zinc-blende InAs (F-43m), Nb on In's site, charge +1, 1 unpaired electron; hybrid DFT (HSE06) (remark: from a small supercell, whose images affect the defect strongly); on-site IFC of Nb (softest axis): 12.4 eV/Å²; Nb self-force constant in the principal direction of intermediate stiffness: 12.4 eV/Å²; maximum principal value of the onsite force-constant tensor Φ$_{ii}$ of the niobium atom: 14.2 eV/Å²